Formula  Symmetry  Functional  Result
Ba2Ag(BO3)2  C2/m  DFT-r2SCAN  √⟨u_a²⟩ of B at 298 K 0.112 Å; root-mean-square displacement of boron atoms along b at 298 K 0.078 Å; rms displacement of B along c at 298 K 0.093 Å; √⟨u_a²⟩ of O at 298 K 0.127 Å; root-mean-square displacement of oxygen atoms along b at 298 K 0.093 Å; rms displacement of O along c at 298 K 0.120 Å
NaGeO(AsO4)  #15  DFT-r2SCAN  √⟨u_a²⟩ of Na at 298 K 0.112 Å; root-mean-square displacement of sodium atoms along b at 298 K 0.085 Å; rms displacement of Na along c at 298 K 0.133 Å; √⟨u_a²⟩ of Ge at 298 K 0.067 Å; root-mean-square displacement of germanium atoms along b at 298 K 0.062 Å; rms displacement of Ge along c at 298 K 0.053 Å
ZnFeF4  Cmmm  r2SCAN+U  √⟨u_a²⟩ of Zn at 298 K 0.081 Å; root-mean-square displacement of zinc atoms along b at 298 K 0.101 Å; rms displacement of Zn along c at 298 K 0.081 Å; √⟨u_a²⟩ of Fe at 298 K 0.089 Å; root-mean-square displacement of iron atoms along b at 298 K 0.083 Å; rms displacement of Fe along c at 298 K 0.078 Å
La2HfO5  Pnma  DFT-r2SCAN  √⟨u_a²⟩ of O at 298 K 0.108 Å; root-mean-square displacement of oxygen atoms along b at 298 K 0.088 Å; rms displacement of O along c at 298 K 0.097 Å
Na2ZnPt2O6  #12  DFT-r2SCAN  √⟨u_a²⟩ of Na at 298 K 0.116 Å; root-mean-square displacement of sodium atoms along b at 298 K 0.113 Å; rms displacement of Na along c at 298 K 0.098 Å; √⟨u_a²⟩ of Zn at 298 K 0.071 Å; root-mean-square displacement of zinc atoms along b at 298 K 0.071 Å; rms displacement of Zn along c at 298 K 0.095 Å
Bi2GeTe4  #166  r2SCAN+rVV10  rms displacement of Bi along c at 298 K 0.133 Å; rms thermal displacement of Bi atoms normal to the c axis at 298 K 0.112 Å; rms displacement of Ge along c at 298 K 0.147 Å; rms thermal displacement of Ge atoms normal to the c axis at 298 K 0.143 Å; rms displacement of Te along c at 298 K 0.111 Å; rms thermal displacement of Te atoms normal to the c axis at 298 K 0.101 Å
Ba2MgB6O12  #148  DFT-r2SCAN  rms displacement of Ba along c at 298 K 0.099 Å; rms thermal displacement of Ba atoms normal to the c axis at 298 K 0.086 Å; rms displacement of Mg along c at 298 K 0.094 Å; rms thermal displacement of Mg atoms normal to the c axis at 298 K 0.082 Å; rms displacement of B along c at 298 K 0.105 Å; rms thermal displacement of B atoms normal to the c axis at 298 K 0.078 Å
Ba3Co2RuO9  Cm  r2SCAN+U  √⟨u_a²⟩ of Ru at 298 K 0.060 Å; root-mean-square displacement of ruthenium atoms along b at 298 K 0.060 Å; rms displacement of Ru along c at 298 K 0.056 Å; √⟨u_a²⟩ of O at 298 K 0.087 Å; root-mean-square displacement of oxygen atoms along b at 298 K 0.087 Å; rms displacement of O along c at 298 K 0.088 Å
AgCuVO4  #62  DFT-r2SCAN  √⟨u_a²⟩ of V at 298 K 0.074 Å; root-mean-square displacement of vanadium atoms along b at 298 K 0.085 Å; rms displacement of V along c at 298 K 0.083 Å; √⟨u_a²⟩ of O at 298 K 0.108 Å; root-mean-square displacement of oxygen atoms along b at 298 K 0.111 Å; rms displacement of O along c at 298 K 0.109 Å
IrSiTe  P21/c  DFT-r2SCAN  √⟨u_a²⟩ of Te at 298 K 0.060 Å; root-mean-square displacement of tellurium atoms along b at 298 K 0.058 Å; rms displacement of Te along c at 298 K 0.060 Å
BiRhO3  Pnma  DFT-r2SCAN  √⟨u_a²⟩ of Bi at 298 K 0.071 Å; root-mean-square displacement of bismuth atoms along b at 298 K 0.093 Å; rms displacement of Bi along c at 298 K 0.072 Å; √⟨u_a²⟩ of Rh at 298 K 0.056 Å; root-mean-square displacement of rhodium atoms along b at 298 K 0.054 Å; rms displacement of Rh along c at 298 K 0.059 Å
orthorhombic ruthenium diboride  -  DFT-r2SCAN  √⟨u_a²⟩ of Ru at 298 K 0.051 Å; root-mean-square displacement of ruthenium atoms along b at 298 K 0.049 Å; rms displacement of Ru along c at 298 K 0.042 Å; √⟨u_a²⟩ of B at 298 K 0.064 Å; root-mean-square displacement of boron atoms along b at 298 K 0.060 Å; rms displacement of B along c at 298 K 0.060 Å
Ba2Bi2O2Se3  #12  r2SCAN+rVV10  √⟨u_a²⟩ of Ba at 298 K 0.101 Å; root-mean-square displacement of barium atoms along b at 298 K 0.097 Å; rms displacement of Ba along c at 298 K 0.107 Å; √⟨u_a²⟩ of Bi at 298 K 0.108 Å; root-mean-square displacement of bismuth atoms along b at 298 K 0.099 Å; rms displacement of Bi along c at 298 K 0.098 Å
Y2CoPdO6  #14  r2SCAN+U  √⟨u_a²⟩ of Y at 298 K 0.071 Å; root-mean-square displacement of yttrium atoms along b at 298 K 0.063 Å; rms displacement of Y along c at 298 K 0.074 Å; √⟨u_a²⟩ of Co at 298 K 0.068 Å; root-mean-square displacement of cobalt atoms along b at 298 K 0.066 Å; rms displacement of Co along c at 298 K 0.064 Å
ytterbium dibromide  #60  r2SCAN+rVV10  √⟨u_a²⟩ of Yb at 298 K 0.143 Å; root-mean-square displacement of ytterbium atoms along b at 298 K 0.134 Å; rms displacement of Yb along c at 298 K 0.133 Å; √⟨u_a²⟩ of Br at 298 K 0.164 Å; root-mean-square displacement of bromine atoms along b at 298 K 0.160 Å; rms displacement of Br along c at 298 K 0.153 Å
Sr5Bi3F  #140  r2SCAN+rVV10  rms displacement of Sr along c at 298 K 0.123 Å; rms thermal displacement of Sr atoms normal to the c axis at 298 K 0.123 Å; rms displacement of Bi along c at 298 K 0.114 Å; rms thermal displacement of Bi atoms normal to the c axis at 298 K 0.108 Å; rms displacement of F along c at 298 K 0.102 Å; rms thermal displacement of F atoms normal to the c axis at 298 K 0.119 Å